According to r²SCAN, an O atom (bonded to 2 In and 1 Ga; 2.87 Å from the defect) at an O vacancy holding one H (charge -1; as H on metal; the missing O was bonded to 1 In and 3 Ga; nearest metals Ga at 2.0 Å, Ga at 2.2 Å, Ga at 2.5 Å, In at 2.5 Å and In at 2.9 Å) in amorphous InGaZnO4 (remark: not checked against measurements; a learned potential made the glass; metals trap two of the electrons, and in HSE06 such forms are almost never as stable as charge +1; without the cell's charged background, about 0.2 eV higher per unit of positive charge; with the core hole its sign may differ) has an initial-state oxygen 1s core-electron binding energy minus its mean value in the film without defects of -0.28 eV and an initial-state oxygen 1s core-electron binding energy minus that of the same atom without the defect of -0.12 eV. According to r²SCAN, an O atom (bonded to 2 Ga and 1 Zn; 3.71 Å from the defect) at interstitial H (charge -1; as a hydroxyl; nearest metals Ga at 2.4 Å, Zn at 2.6 Å, Ga at 2.6 Å, Ga at 2.6 Å and In at 2.9 Å) in amorphous indium gallium zinc oxide with an atomic ratio of In:Ga:Zn = 2:1:1 (remark: not checked against measurements; a learned potential made the glass; the structure isn't a minimum in HSE06; metals trap two of the electrons, and in HSE06 such forms are almost never as stable as charge +1; includes a lasting rearrangement of the glass; without the cell's charged background, about 0.2 eV higher per unit of positive charge; with the core hole its sign may differ) has an initial-state oxygen 1s core-electron binding energy minus its mean value in the film without defects of -0.33 eV and an initial-state oxygen 1s core-electron binding energy minus that of the same atom without the defect of 0.02 eV.